Computed values

At the r2SCAN level, the 14 O atoms (those within 4 Å of the defect) at an O vacancy (charge +2; the missing O was bonded to 1 In and 2 Ga; nearest metals In at 1.8 Å, Ga at 1.9 Å, Ga at 2.2 Å, Ga at 3.5 Å and Zn at 3.7 Å) in amorphous oxide with a metal composition of In:Ga:Zn = 1:2:1 (remark: not checked against measurements; a learned potential made the glass; includes a lasting rearrangement of the glass; without the cell's charged background, about 0.2 eV higher per unit of positive charge) shows an average initial-state O 1s core-level binding energy shift relative to the same atoms in the defect-free structure of -0.02 eV.
According to r2SCAN, the 12 O atoms (those within 4 Å of the defect) at an O vacancy holding one H (charge +1; as H on metal; the missing O was bonded to 3 In and 1 Ga; nearest metals Ga at 1.9 Å, In at 2.5 Å, In at 2.5 Å, In at 2.6 Å and Ga at 3.3 Å) in amorphous InGaZnO4 of low density (5.53 g/cm³) (remark: not checked against measurements; a learned potential made the glass; without the cell's charged background, about 0.2 eV higher per unit of positive charge) has an average initial-state O 1s core-level binding energy shift relative to the same atoms in the defect-free structure of 0.12 eV.
According to r2SCAN, the 12 O atoms (those within 4 Å of the defect) at an O vacancy holding one H (charge +1; as H on metal; the missing O was bonded to 3 Ga; nearest metals Ga at 1.8 Å, Ga at 1.9 Å, Ga at 2.4 Å, Ga at 3.3 Å and Ga at 3.6 Å) in Ga2O3 in the amorphous phase (remark: not checked against measurements; a learned potential made the glass; without the cell's charged background, about 0.2 eV higher per unit of positive charge) has an average initial-state O 1s core-level binding energy shift relative to the same atoms in the defect-free structure of 0.28 eV.
At the r2SCAN level, the 15 O atoms (those within 4 Å of the defect) at an O vacancy holding two H (charge 0; as two H on metals; the missing O was bonded to 1 In, 1 Ga and 1 Zn; nearest metals Zn at 1.9 Å, Ga at 1.9 Å, In at 2.3 Å, Zn at 3.4 Å and Zn at 3.5 Å) in amorphous In-Ga-Zn oxide (In:Ga:Zn = 5:1:6) (remark: not checked against measurements; a learned potential made the glass) shows an average initial-state O 1s core-level binding energy shift relative to the same atoms in the defect-free structure of -0.04 eV.
At the r2SCAN level, the 12 O atoms (those within 4 Å of the defect) at an O vacancy (charge +2; the missing O was bonded to 2 In and 1 Ga; nearest metals In at 2.1 Å, In at 2.4 Å, Ga at 2.6 Å, Ga at 3.6 Å and In at 3.7 Å) in non-crystalline In-Ga oxide of metal composition In:Ga = 1:1 (remark: not checked against measurements; a learned potential made the glass; includes a lasting rearrangement of the glass; without the cell's charged background, about 0.2 eV higher per unit of positive charge) shows an average initial-state O 1s core-level binding energy shift relative to the same atoms in the defect-free structure of -0.10 eV.
At the r2SCAN level, the 13 O atoms (those within 4 Å of the defect) at an O vacancy (charge 0; the missing O was bonded to 3 In and 1 Zn; nearest metals In at 1.7 Å, In at 2.1 Å, Zn at 2.4 Å, In at 2.7 Å and Zn at 3.1 Å) in amorphous In-Ga-Zn oxide (In:Ga:Zn = 4:2:3) (remark: not checked against measurements; a learned potential made the glass; it may ionize in a larger cell) shows an average initial-state O 1s core-level binding energy shift relative to the same atoms in the defect-free structure of 0.05 eV.
At the r2SCAN level, the 11 O atoms (those within 4 Å of the defect) at an O vacancy (charge +2; the missing O was bonded to 2 In and 2 Zn; nearest metals Zn at 1.7 Å, In at 2.6 Å, Ga at 3.0 Å, Zn at 3.1 Å and Zn at 3.2 Å) in amorphous oxide with a metal composition of In:Ga:Zn = 1:1:2 (remark: not checked against measurements; a learned potential made the glass; includes a lasting rearrangement of the glass; without the cell's charged background, about 0.2 eV higher per unit of positive charge) shows an average initial-state O 1s core-level binding energy shift relative to the same atoms in the defect-free structure of 0.29 eV.
At the r2SCAN level, the 102 O atoms in amorphous oxide with a metal composition of In:Ga:Zn = 3:2:1 (defect-free quenched configuration #2) (remark: not checked against measurements; a learned potential made the glass) shows an average initial-state O 1s binding energy shift of the 4 atoms bonded to 2 Ga and 1 Zn, relative to the average over all O atoms of -0.17 eV, an average initial-state O 1s binding energy shift of the 17 atoms bonded to 2 In and 1 Ga, relative to the average over all O atoms of -0.14 eV, an average initial-state O 1s binding energy shift of the 3 atoms bonded to 2 In and 2 Ga, relative to the average over all O atoms of 0.03 eV, a mean initial-state O 1s BE shift from the all-site mean for the 14 sites with 2 In, 1 Ga and 1 Zn nearest neighbours of 0.11 eV, an average initial-state O 1s binding energy shift of the 5 atoms bonded to 2 In and 1 Zn, relative to the average over all O atoms of -0.12 eV and a mean O 1s core-level binding-energy shift in the initial-state approximation for the 4 sites bonded to 3 In, with respect to the mean of all O sites of -0.27 eV.
According to r2SCAN, the 19 O atoms (those within 4 Å of the defect) at an O vacancy holding one H (charge -1; as H on metal; the missing O was bonded to 1 In and 3 Zn; nearest metals In at 1.4 Å, Zn at 1.8 Å, Zn at 2.1 Å, Zn at 2.7 Å and Zn at 3.3 Å) in non-crystalline In-Zn oxide of metal composition In:Zn = 1:3 (remark: not checked against measurements; a learned potential made the glass; it may ionize in a larger cell; metals trap two of the electrons, and in HSE06 such forms are almost never as stable as charge +1; without the cell's charged background, about 0.2 eV higher per unit of positive charge) has an average initial-state O 1s core-level binding energy shift relative to the same atoms in the defect-free structure of -0.15 eV.
At the r2SCAN level, the 12 non-hydroxyl O atoms (those within 4 Å of the defect) at interstitial H (charge +1; as a hydroxyl; nearest metals Ga at 2.4 Å, Zn at 2.5 Å, Zn at 2.5 Å, Ga at 2.7 Å and Ga at 2.8 Å) in amorphous Ga-Zn oxide (Ga:Zn = 2:1) (remark: not checked against measurements; a learned potential made the glass; without the cell's charged background, about 0.2 eV higher per unit of positive charge) shows an average initial-state O 1s core-level binding energy shift relative to the same atoms in the defect-free structure of 0.15 eV.
According to r2SCAN, the 13 non-hydroxyl O atoms (those within 4 Å of the defect) at interstitial H (charge +1; as a hydroxyl; nearest metals Zn at 2.3 Å, Zn at 2.5 Å, Zn at 2.5 Å, In at 2.6 Å and Ga at 2.7 Å) in amorphous oxide with a metal composition of In:Ga:Zn = 1:1:4 (remark: not checked against measurements; a learned potential made the glass; without the cell's charged background, about 0.2 eV higher per unit of positive charge) has an average initial-state O 1s core-level binding energy shift relative to the same atoms in the defect-free structure of -0.01 eV.
According to r2SCAN, the 11 O atoms (those within 4 Å of the defect) at an O vacancy (charge 0; the missing O was bonded to 1 In and 3 Ga; nearest metals Ga at 1.3 Å, In at 2.2 Å, Ga at 2.4 Å, Ga at 3.0 Å and In at 3.5 Å) in non-crystalline In-Ga oxide of metal composition In:Ga = 1:5 (remark: not checked against measurements; a learned potential made the glass) has an average initial-state O 1s core-level binding energy shift relative to the same atoms in the defect-free structure of -0.11 eV.
At the r2SCAN level, the 14 O atoms (those within 4 Å of the defect) at an O vacancy (charge +2; the missing O was bonded to 1 In and 2 Ga; nearest metals Ga at 2.1 Å, In at 2.1 Å, Ga at 2.2 Å, Ga at 2.6 Å and Ga at 3.4 Å) in non-crystalline In-Ga oxide of metal composition In:Ga = 1:2 (remark: not checked against measurements; a learned potential made the glass; includes a lasting rearrangement of the glass; without the cell's charged background, about 0.2 eV higher per unit of positive charge) shows an average initial-state O 1s core-level binding energy shift relative to the same atoms in the defect-free structure of 0.24 eV.
At the r2SCAN level, the 10 O atoms (those within 4 Å of the defect) at an O vacancy (charge +2; the missing O was bonded to 2 In and 2 Ga; nearest metals In at 2.2 Å, In at 2.5 Å, Ga at 2.5 Å, Ga at 2.6 Å and In at 3.0 Å) in amorphous oxide with a metal composition of In:Ga:Zn = 2:1:1 (remark: not checked against measurements; a learned potential made the glass; includes a lasting rearrangement of the glass; without the cell's charged background, about 0.2 eV higher per unit of positive charge) shows an average initial-state O 1s core-level binding energy shift relative to the same atoms in the defect-free structure of 0.21 eV.
According to r2SCAN, the 13 O atoms (those within 4 Å of the defect) at an O vacancy (charge +2; the missing O was bonded to 4 Zn; nearest metals Zn at 1.7 Å, Zn at 2.1 Å, Zn at 2.9 Å, Zn at 2.9 Å and Zn at 3.0 Å) in non-crystalline In-Zn oxide of metal composition In:Zn = 1:5 (remark: not checked against measurements; a learned potential made the glass; without the cell's charged background, about 0.2 eV higher per unit of positive charge) has an average initial-state O 1s core-level binding energy shift relative to the same atoms in the defect-free structure of -0.02 eV.
According to PBEsol on HSE06 geometries, the model's 11 O atoms bonded to two Al and one In in the amorphous Al2O3 in a stack of Al2O3/In0.5Ga0.5As(001) with the substrate ending in a cation plane (remark: atoms' shifts narrowly missed their lab check; one small model of the interface; the alloy is an ordered stand-in) has a mean initial-state O 1s binding energy shift relative to the average in the amorphous Al2O3 interior of 0.12 eV, a minimum initial-state O 1s core-level shift relative to the mean line inside the amorphous Al2O3 of -0.16 eV and a highest O 1s core-level BE shift excluding final-state effects, referenced to the mean line inside the amorphous Al2O3 of 0.74 eV.